NbWPd2Si2 [#11] / HSE06 hybrid DFT / calculated Eg 0.0 eV
TiVMo2N4 [#10] / PBEsol+DMFT / max. long-lived d moment (PM state) 0.227 μ_B / maximum equal-time d-shell moment 1.736 μ_B / quasiparticle mass renormalisation 1.237
K2PdNiH6 [P-3m1], Cu substituting for Ni, 1 in 6 / HSE06 hybrid DFT / DOS within ~0.4 eV of EF 0.063 states/eV per atom
3R graphite (carbon), Ge on a lattice site (Ge_C), site fraction 1/64 / HSE06 hybrid DFT (remark: doubtful: it includes the strain energy of another functional's geometry) / substitutional energy 5.7 eV
Ti6Co5Cu [Immm] / vdW-DF2 / DOS within ~0.4 eV of EF 1.184 states/eV per atom / spin polarisation in the vicinity of the Fermi level 16.00 % / largest local magnetic moment (spin contribution) 0.806 μ_B
HfNbCSn [P63mc] / r2SCAN+SOC / DOS within ~0.2 eV of EF 0.510 states/eV per atom
BaPt2As2 [#139] / MACE-MPA-0 (machine-learned potential) / minimum optical phonon frequency ω_min at the Γ point (imaginary modes negative) 44.17 cm-1
ZrWO4 [#141], (110) surface, 7.0-Å-thick slab / DFT (PBEsol) / surface formation energy 1.1 J/m2
MnCoNi2 [#123], Ti substituting for Mn (Ti_Mn), site fraction 1/8 / PBEsol+DMFT / max. long-lived d moment (PM state) 3.367 μ_B / maximum equal-time d-shell moment 3.568 μ_B
HgPH3 [#11], two-dimensional (2D) nanosheet, 3 ML / vdW-DF-cx / electron affinity χ 2.8 eV
UAsTe [P4/nmm], neutral U vacancy, 24-atom cell, from the pure elements / DFT (PBEsol) / formation enthalpy 1.5 eV
MgHfPd2 [#225], Mn substituting for Hf (Mn_Hf), site fraction 1/8 / r2SCAN meta-GGA / cell length a 6.455 Å / mean dopant-site bond length (CN = 8) 2.809 Å / relative change in volume per atom -0.947 %
M-yttrium tantalate, Na substituting for Y (Na_Y), site fraction 1/4 / DFT-LDA / total spin magnetic moment of the cell 1.992 μ_B / largest local magnetic moment (spin contribution) 0.468 μ_B
Sc5Ga3 [#12], Y substituting for Sc (Y_Sc) (site 3 of 4), site fraction 1/20 / HSE06 hybrid DFT / substitutional energy 0.0 eV
CaPd6Cu6 [#12], neutral Cu-on-Pd antisite (Cu_Pd) (site 3 of 3), 26-atom supercell, referenced to the pure elements / SevenNet-l3i5 (machine-learned potential) / formation enthalpy 0.3 eV
Ag2CuTiS4 [I-42m], Sc substituting for Ti, 1 in 4 / DFT (PBEsol) / DOS within ~0.4 eV of EF 0.611 states/eV per atom